[optB88-vdW//rev-vdW-DF2] Al(CH3)3 adsorbed on Mo(321) precovered with 7.2 CH3 per nm², 1.11 nm² cell (remark: the same calculation in rev-vdW-DF2 missed its lab check on clean surfaces; it may split as it lands; an adsorbed state may be short-lived; the search may have missed a lower arrangement of the layer; it binds differently on the clean surface): ΔΔE_ads vs. clean surface (positive = weaker binding) = 1.61 eV
[rev-vdW-DF2] HCOO on (111)-oriented rhodium with a preadsorbed MeCp density of 1.9 × 10¹⁴ cm⁻², slab area 1.57 × 10⁻¹⁴ cm² per cell (remark: this method missed its lab check on clean surfaces; the clean surface's cell may differ in width): ΔΔE_ads vs. clean surface (positive = weaker binding) = -0.10 eV
[optB88-vdW//rev-vdW-DF2] CH3 adsorbed on the (211) surface of iridium precovered with 1.6 hfac per nm², 1.82 nm² cell, hfac: hexafluoroacetylacetonate (remark: the same calculation in rev-vdW-DF2 missed its lab check on clean surfaces; the clean surface's cell may differ in width): ΔΔE_ads vs. clean surface (positive = weaker binding) = -0.06 eV
[rev-vdW-DF2] RuH2(PF3)4 on H/Ru(0001) at an H precoverage of 10.1 atoms/nm², slab area 1.59 × 10⁻¹⁴ cm² per cell (remark: this method missed its lab check on clean surfaces; an adsorbed state may be short-lived; it may split as it lands; the search may have missed a lower arrangement of the layer; it binds differently on the clean surface): ΔΔE_ads vs. clean surface (positive = weaker binding) = 0.10 eV